Simulation summary

Calculations on Al<sub>3</sub>Cu (#164) with HSE06 yield a density of states within about 0.4 eV of the Fermi level of 0.281 states/eV per atom.

With optPBE-vdW, we obtain for B<sub>7</sub>CLa (#187) (remark: doubtful: the cell and its end members may not have kept one structure) an energy of mixing from LaC8 and LaB8 in the P6/mmm structure of -76.04 meV/atom.

Calculations on a neutral Sb vacancy in Ni5Ga2Sb (I4/mmm) (32-atom cell) with HISS yield a density of states within about 0.4 eV of the Fermi level of 0.344 states/eV per atom.

Calculations on Mn2ReCdGe2 (Cccm) with optB86b-vdW (remark: doubtful: it includes the strain energy of another functional's geometry) yield an energy of mixing from Mn3CdGe2 and Re3CdGe2 in the P6/mmm structure of 14.15 meV/atom.

Calculations on Ta incorporated on the Hf sublattice (TaHf) in HfIrRhSn (#119) (1 in 8) with vdW-DF2 yield a density of states within about 0.4 eV of the Fermi level of 0.527 states/eV per atom.

Calculations on a neutral Se-site vacancy (VSe) (site 5 of 5) in Cd<sub>5</sub>HgSe<sub>5</sub>Te (#8) (36-atom cell) with PBEsol yield a mean outward shift of the defect site's first shell of neighbours of -0.123 Å and a largest shift of a host atom of 1.443 Å.

With MS0, we obtain for a neutral Te-on-Zr antisite in ZrPt2S2Te4 (P3m1) (36-atom cell) a density of states within about 0.4 eV of the Fermi level of 0.380 states/eV per atom.

With HSE06+D3(BJ), we obtain for Ga incorporated on the W sublattice (GaW) in MoNbS<sub>8</sub>W<sub>2</sub> (#44) (1 in 4) (remark: doubtful: it includes the strain energy of another functional's geometry) a substitution energy of 4.91 eV.